{"formula": "a-InGaZnO₄ at a low density of 4.75 g/cm³", "case": "H atom (no metal; nearest O at 2.59 and 3.43 Å; H at 0.747 Å) at an O vacancy holding two H (charge +1; as H2; the missing O was bonded to 1 Ga and 2 Zn; nearest metals Ga at 1.8 Å, Zn at 2.6 Å, Zn at 2.8 Å, In at 3.1 Å and Ga at 3.7 Å)", "xc": "r2SCAN meta-GGA", "remark": "a learned potential made the glass; the structure isn't a minimum in HSE06; this form is never the stable one in HSE06", "site-projected s spin magnetisation (PAW sphere) [electrons]": 0.001}
{"formula": "amorphous multicomponent oxide with In, Ga and Zn cations in a mole ratio of 1:1:4", "case": "In atom (neighbours O at 2.02, 2.05 and 2.07 Å; nearest metal Zn at 3.10 Å; 1.91 Å from the defect) with the most spin in its sphere at an O vacancy (charge +1; the missing O was bonded to 1 In and 2 Zn; nearest metals Zn at 1.8 Å, In at 1.9 Å, Zn at 1.9 Å, Zn at 2.9 Å and In at 3.0 Å)", "xc": "LAK on r²SCAN geometries", "remark": "a learned potential made the glass; this form is never the stable one in HSE06", "site-projected s spin magnetisation (PAW sphere) [electrons]": 0.040, "l = 1 projected spin population in the atom's PAW augmentation sphere [electrons]": 0.065, "local d spin magnetization in the PAW sphere [electrons]": 0.008}
{"formula": "amorphous multicomponent oxide with In, Ga and Zn cations in a mole ratio of 4:2:3", "case": "H atom (neighbours Zn at 1.78 Å (which has 4 O); nearest O at 2.09 and 2.16 Å) with the most spin in its sphere at interstitial H (charge 0; as H on metal; nearest metals Zn at 1.8 Å, Ga at 2.6 Å, Zn at 2.8 Å, In at 2.8 Å and In at 3.1 Å)", "xc": "r2SCAN meta-GGA", "remark": "a learned potential made the glass; the structure isn't a minimum in HSE06; this form is never the stable one in HSE06", "site-projected s spin magnetisation (PAW sphere) [electrons]": 0.258}
{"formula": "amorphous Ga₂O₃", "case": "Ga atom (neighbours O at 1.89, 1.92, 2.09 and 2.09 Å; nearest metal Ga at 3.05 Å; 1.76 Å from the defect) with the most spin in its sphere at an O vacancy holding one H (charge 0; as H on metal; the missing O was bonded to 3 Ga; nearest metals Ga at 1.8 Å, Ga at 1.8 Å, Ga at 2.5 Å, Ga at 3.1 Å and Ga at 3.4 Å)", "xc": "HSE06 on r²SCAN geometries", "remark": "a learned potential made the glass; this form is never the stable one in HSE06", "site-projected s spin magnetisation (PAW sphere) [electrons]": 0.141, "l = 1 projected spin population in the atom's PAW augmentation sphere [electrons]": 0.096, "local d spin magnetization in the PAW sphere [electrons]": 0.007}